Simulation summary

1. CaMg5Se6 (C2/m), (010) surface, 11.7 Å film: DFT (PBEsol) ionization potential 5.08 eV
2. AuKCl2 (C2/m, No. 12), (100)-oriented surface, 16.3 Å film: DFT (PBEsol) theoretical E$_{gap}$ 3.57 eV
3. NiCuAl2 (R3m), (11-20) surface, 5.5 Å film: SOGGA theoretical E$_{gap}$ 0.00 eV
4. Nb$_{2}$ZrHfSi$_{2}$ (No. 107), (100)-oriented surface, 7.6 Å thin film: hybrid DFT (HSE06) (remark: doubtful: it includes the strain energy of another functional's geometry) surface energy 2.63 J/m2